Calculated properties

TaWS4 [P-3m1], neutral S-on-W antisite, 36-atom cell, from the pure elements
functional: LAK
remark: doubtful: it includes the strain energy of another functional's geometry
energy of formation: 6.8 eV

W2Se3Te [P3m1], neutral Se vacancy (site 2 of 3), 24-atom cell
functional: HSE06@PBE
computed largest energy gap near the Fermi level: 0.989 eV
computed ε(lowest unoccupied) − ε(highest occupied): 0.989 eV

alpha-CdSO4, (100) surface plane, film thickness 6.6 Å
functional: DFT (PBE)
computed band gap: 2.9 eV

GaAl [C2/m], (100) surface plane, film thickness 9.5 Å
functional: DFT (PBEsol)
average nearest-neighbor distance ⟨dNN⟩: 2.833 Å
film thickness (nucleus to nucleus): 7.155 Å
separation of the closest pair of atoms: 2.832 Å

β-PbO [Pbcm], nanosheet, 1-layer
functional: DFT-LDA
computed band gap: 2.6 eV
experiment: bulk PbO (massicot, Pbcm): band gap = 2.8 eV

Li4Mg2SiSn [Cmm2], neutral V_Si, 32-atom simulation cell
functional: DFT (PBE)
remark: doubtful: the moment doesn't fit the electron count, so bands are partly filled on this k-mesh
net spin magnetisation per cell: 0.739 μ_B
maximum spin magnetic moment on a single atom: 0.014 μ_B

Ta2Se3S [P3m1]
functional: PBE+D3(BJ)
D(E) averaged from about 0.4 eV below to about 0.4 eV above EF: 0.468 states/eV per atom

Hf2ZrCN2 [I4/mmm], (001) surface, 6.9 Å film
functional: DFT (PBE)
surface formation energy: 1.3 J/m²

SnC [P63mc], neutral V_C (site 2 of 3), 36-site supercell, μ_Sn at the Sn-rich limit
functional: DFT (PBEsol)
energy of formation: 2.1 eV

SnSi3Ge3C [Cm]
functional: DFT (PBEsol)
D(E) averaged from about 0.4 eV below to about 0.4 eV above EF: 0.193 states/eV per atom

WC [Cmcm], (001) surface plane, film thickness 4.5 Å
functional: DFT (PBEsol)
D(E) averaged from about 0.2 eV below to about 0.2 eV above EF: 0.707 states/eV per atom

HfSnS2Se2, neutral Sn_S in a sheet, 36-atom host supercell, chemical potentials taken from the elemental phases
functional: DFT (PBE)
remark: doubtful: it includes the strain energy of another functional's geometry
energy of formation: 0.9 eV